First-principles data

| Crystal | Space group | Method | Remark | Energy of mixing from Sb2S3 and P2S3 in the Pnma structure [meV/atom] |
|---|---|---|---|---|
| Sb7PS12 | Pm | TM | doubtful: it includes the strain energy of another functional's geometry | 16.01 |